DFT results

TlInS2-II(11-20) surface, 5.8-Å-thick slab; PET-MAD-S 1.6 (machine-learned potential); surface formation energy: 0.48 J m⁻²
ordered BeCd0.5Zn0.5Te1.5Se0.5(010) surface (No. 8), 4.1-Å-thick slab; PET-MAD-S 1.6 (machine-learned potential); surface formation energy: 0.29 J m⁻²